DFT results

| compound | system | functional | Ru IAO atomic charge [e] | average SO4 ligand charge (IAO) [e] | mean IAO partial charge on the H₂O ligands [e] | hydroxide ligand IAO charge [e] | IAO charge on the most positive H [e] | Ru spin population |
|---|---|---|---|---|---|---|---|---|
| aqueous [Ru(SO4)2(OH)(H2O)3]²⁻ | octahedral, doublet, ligand bound by 2 sulfuryl O; ligand, in any protonation state: sulfate | ωB97M-V/SMD//B3LYP-D4 with no outer waters | 1.30 | -1.53 | 0.09 | -0.51 | 0.434 | 0.86 |